Computed values

S at the Σ11 (113)[1-10] symmetric tilt grain boundary in fcc Rh, substituting for Rh 1.3 Å from the boundary plane, one solute atom per 0.84 nm² by DFT-r2SCAN (remark: this method missed its lab check) → segregation energy from a substitutional site in bulk Rh (negative if bound) -0.63 eV
F at the Rh(111)/TiN(111) coincidence interface with N-terminated TiN, substitutional solute on the Rh sublattice at 0.9 Å from the interfacial plane, 1.00 nm² per solute, 16:13 supercell matching, rotation 13.9°, in-plane strain in TiN of -0.4% and -0.4% by DFT-r2SCAN (remark: not checked against measurements; an idealized interface, with no sites tried inside the TiN; a lower, rearranged form isn't counted) → segregation energy from a substitutional site in bulk Rh (negative if bound) -1.64 eV